First-principles data

When Zr4SeS (C2/m) is calculated with HISS (remark: doubtful: the average over energy may be far from the value at the Fermi level itself, and can even change the other way), the D(E) averaged from about 0.4 eV below to about 0.4 eV above E_F is 0.370 states/eV per atom.